Simulation summary

K2YF5 (Pnma), holes / r2SCAN + SOC (remark: The holes are so heavy that they may hop rather than move in bands, which the calculation assumes) / Seebeck coefficient at 600 K and a carrier concentration of 1e+18 cm⁻³: 833 μV/K / Seebeck coefficient at 600 K and a carrier concentration of 1e+19 cm⁻³: 635 μV/K / Seebeck coefficient at 600 K and a carrier concentration of 1e+20 cm⁻³: 436 μV/K / Seebeck coefficient at 600 K and a carrier concentration of 1e+21 cm⁻³: 237 μV/K
sodium hydrogen sulfate (NaHSO4) (P2_1/c, No. 14), hole-type charge carriers / r2SCAN + SOC (remark: The holes are so heavy that they may hop rather than move in bands, which the calculation assumes) / Seebeck coefficient at 600 K and a carrier concentration of 1e+18 cm⁻³: 835 μV/K / Seebeck coefficient at 600 K and a carrier concentration of 1e+19 cm⁻³: 637 μV/K / Seebeck coefficient at 600 K and a carrier concentration of 1e+20 cm⁻³: 438 μV/K / Seebeck coefficient at 600 K and a carrier concentration of 1e+21 cm⁻³: 237 μV/K